compound, symmetry, system, theory, remark, result
BeHgGe2P4, "I-4, #82", (121) slab, r²SCAN, -, specific surface energy 0.75 J/m2
Hg4MnIn2Te8 (mercury manganese indium telluride), "I-4m2, #119", -, r²SCAN+rVV10, -, largest atomic magnetic moment 4.35 Bohr magnetons; saturation magnetization 0.00 T; FM stabilisation energy against the most favourable competing order -14 meV per magnetic atom
MnZr2N3, Immm, no spin, r²SCAN, -, volume 10.9 Å3/atom
Ca7AgPt24O48 (calcium silver platinum oxide), "Cmmm, #65", -, r²SCAN, the magnetic order is undecided, largest atomic magnetic moment 0.16 Bohr magnetons; saturation magnetization 0.01 T; magnitude of the spin polarization at the Fermi level 70 %
Pt-Mn-Al compound Pt2MnAl, "I4/mmm, #139", -, r²SCAN, -, net spin moment 1.09 μB per atom
gamma-Zn3(PO4)2, -, -, HSE, -, calculated smallest valence-to-conduction band separation at the same k-point 5.78 eV
Cr-Mn-Ni-Al compound CrMn8Ni9Al18, "C2/m, #12", -, r²SCAN, -, theoretical density 5.49 g/cc; ΔE vs. competing phases 18 meV atom⁻¹; E_coh 4.25 eV/atom; density of states at the Fermi energy 0.44 per eV per atom
Pr2NdSi2 (praseodymium neodymium silicide), "P4/mbm, #127", (111) slab, r²SCAN, -, WF 3.49 eV
ordered AgInSe0.5S1.5, "C2, #5", -, DD-RSH-CAM with spin-orbit coupling, -, "calculated smallest vertical gap relative to the band gap Eg, both from DD-RSH-CAM 0.00 eV"
NdZr15O32, P1, -, GGA-PBEsol, -, shear modulus 86 GPa; elastic modulus (E) 223 GPa
Zn2NiSeO6, "C2/c, #15", -, r²SCAN+U, the magnetic order is undecided, net spin moment 0.20 μB per atom
TaV2W2Si10 (tantalum vanadium tungsten silicide), "I4/mmm, #139", -, r²SCAN, -, volume 13.3 Å3/atom
LaCu3, Pnma, -, r²SCAN, -, theoretical density 7.80 g/cc; ΔE vs. competing phases 22 meV atom⁻¹; E_coh 4.05 eV/atom; density of states at the Fermi energy 0.46 per eV per atom
GeO, "P212121, #19", -, r²SCAN, -, bulk modulus K 30 GPa
double perovskite Ba2ZnWO6, -, -, r²SCAN+rVV10, -, net spin moment 0.00 μB per atom
μ-Mo6Co7, -, -, r²SCAN, -, shear modulus 84 GPa; elastic modulus (E) 226 GPa